DFT results

| crystal | case | method | remark | 0 K dissociation energy [eV] |
|---|---|---|---|---|
| gas-phase dissociation HfCpF3⁺ → HfCpF2⁺ + F | - | ωB97M-V//ωB97X-D3(BJ) | not checked against measurements | 4.12 |
| the gas-phase dissociation Mo(NH2)3⁺ → Mo(NH2)2⁺ + NH2 | - | ωB97M-V//ωB97X-D3(BJ) | not checked against measurements | 3.70 |
| gas-phase dissociation AlMe2(tBu)⁺ → AlMe(tBu)⁺ + CH3 | - | ωB97M-V//ωB97X-D3(BJ) | not checked against measurements | 1.84 |
| fragmentation of gaseous GeHI⁺ to GeH⁺ and a neutral I atom | - | ωB97M-V//ωB97X-D3(BJ) | not checked against measurements | 1.45 |
| the gas-phase dissociation PtBr2⁺ → PtBr + Br⁺ | - | ωB97M-V//ωB97X-D3(BJ) | not checked against measurements; a ground state's spin is unsure | 4.36 |
| gas-phase dissociation MgH(OEt)⁻ → MgH⁻ + OEt | - | ωB97M-V//ωB97X-D3(BJ) | not checked against measurements; a structure keeps a stray imaginary mode | 3.39 |
| gas-phase dissociation ZrCpH⁺ → ZrH⁺ + Cp | - | ωB97M-V//ωB97X-D3(BJ) | not checked against measurements; unsure, as CCSD(T) disagrees | 5.21 |
| gas-phase dissociation InMe(OtBu)⁻ → InMe⁻ + OtBu | - | ωB97M-V//ωB97X-D3(BJ) | not checked against measurements | 3.59 |
| TaCl(NH<sub>2</sub>) + Cl⁺ dissociation channel of isolated TaCl<sub>2</sub>(NH<sub>2</sub>)⁺ | - | ωB97M-V//ωB97X-D3(BJ) | not checked against measurements; a ground state's spin is unsure; spin-contaminated | 10.87 |
| F⁻ + WF<sub>3</sub>Cl<sub>2</sub> dissociation channel of isolated WF<sub>4</sub>Cl<sub>2</sub>⁻ | - | ωB97M-V//ωB97X-D3(BJ) | not checked against measurements | 4.74 |
| SnCl(NH<sub>2</sub>)<sub>2</sub>⁺ formation via neutral loss of NH<sub>2</sub> from SnCl(NH<sub>2</sub>)<sub>3</sub>⁺ in the gas phase | - | ωB97M-V//ωB97X-D3(BJ) | not checked against measurements | 1.50 |
| fragmentation of gaseous CClBr<sub>2</sub>⁺ to CClBr⁺ and a neutral Br atom | - | ωB97M-V//ωB97X-D3(BJ) | not checked against measurements | 3.30 |
| gas-phase fragmentation of the Ti(SH)<sub>3</sub>⁻ anion to Ti(SH)<sub>2</sub>⁻ and neutral SH | - | ωB97M-V//ωB97X-D3(BJ) | not checked against measurements; a ground state's spin is unsure | 3.85 |
| gas-phase dissociation Hf(SiMe3)Cl3⁻ → HfCl3⁻ + SiMe3 | - | ωB97M-V//ωB97X-D3(BJ) | not checked against measurements | 2.57 |
| gas-phase dissociation ZnCl2(py)⁺ → ZnCl(py)⁺ + Cl | py: pyridine | ωB97M-V//ωB97X-D3(BJ) | not checked against measurements | 0.79 |
| the gas-phase dissociation CoCl(OH)⁺ → CoCl + OH⁺ | - | ωB97M-V//ωB97X-D3(BJ) | not checked against measurements | 6.84 |
| gas-phase dissociation CoCp(CO)(PH3)⁻ → CoCp(PH3)⁻ + CO | - | ωB97M-V//ωB97X-D3(BJ) | not checked against measurements; the double hybrid and the other functionals disagree; spin-contaminated | 1.35 |
| gas-phase dissociation Ti(NMe2)2⁻ → Ti(NMe2)⁻ + NMe2 | - | ωB97M-V//ωB97X-D3(BJ) | not checked against measurements | 3.08 |
| the gas-phase dissociation GaFI⁺ → GaI + F⁺ | - | ωB97M-V//ωB97X-D3(BJ) | not checked against measurements | 12.52 |
| gas-phase dissociation ZrEt⁺ (rearranged) → Zr⁺ + C2H5 | - | ωB97M-V//ωB97X-D3(BJ) | not checked against measurements; an atom's spin-orbit lowering may be too small | 3.11 |
| the gas-phase dissociation HfCpBr2⁺ → HfBr2 + Cp⁺ | - | ωB97M-V//ωB97X-D3(BJ) | not checked against measurements; spin-contaminated | 6.23 |
| gas-phase dissociation GaMe(OH)⁺ → GaMe⁺ + OH | - | ωB97M-V//ωB97X-D3(BJ) | not checked against measurements | 3.96 |
| gas-phase dissociation CF3CH2CF3⁻ (rearranged) → CF3CHCF3⁻ + H | parent molecule: 1,1,1,3,3,3-hexafluoropropane | ωB97M-V//ωB97X-D3(BJ) | not checked against measurements; the ion is at best metastable | 1.28 |
| dissociation of MoO<sub>2</sub>Cl<sub>2</sub>⁻ into MoOCl<sub>2</sub>⁻ and O in the gas phase | - | ωB97M-V//ωB97X-D3(BJ) | not checked against measurements; unsure, as CCSD(T) disagrees | 6.33 |
| fragmentation of gaseous WF<sub>4</sub>Cl<sub>2</sub>⁺ to WF<sub>4</sub>Cl⁺ and a neutral Cl atom | - | ωB97M-V//ωB97X-D3(BJ) | not checked against measurements | 0.57 |
| fragmentation of gaseous WF<sub>5</sub>(OH)⁺ to WF<sub>4</sub>(OH)⁺ and a neutral F atom | - | ωB97M-V//ωB97X-D3(BJ) | not checked against measurements | 1.37 |
| gas-phase dissociation GaMe2(NSi2H6)⁻ → GaMe2⁻ + NSi2H6 | - | ωB97M-V//ωB97X-D3(BJ) | not checked against measurements | 3.63 |
| gas-phase dissociation C2F5CN⁻ (much stretched) → CF2CN⁻ + CF3 | parent molecule: pentafluoropropionitrile | ωB97M-V//ωB97X-D3(BJ) | not checked against measurements | 2.18 |
| gas-phase dissociation CuCp⁻ → Cu⁻ + Cp | - | ωB97M-V//ωB97X-D3(BJ) | not checked against measurements; a structure keeps a stray imaginary mode | 2.01 |
| gas-phase dissociation Pt(MeCp)Me2⁺ → PtMe2 + MeCp⁺ | - | ωB97M-V//ωB97X-D3(BJ) | not checked against measurements; a ground state's spin is unsure | 3.62 |
| gas-phase dissociation MoCl4(NCMe)2⁺ → MoCl4(NCMe) + MeCN⁺ | NCMe: acetonitrile | ωB97M-V//ωB97X-D3(BJ) | not checked against measurements | 4.84 |
| gas-phase fragmentation of the rearranged TeO<sub>2</sub>Br⁺ cation to TeO<sub>2</sub>⁺ and atomic bromine | - | ωB97M-V//ωB97X-D3(BJ) | not checked against measurements | 2.05 |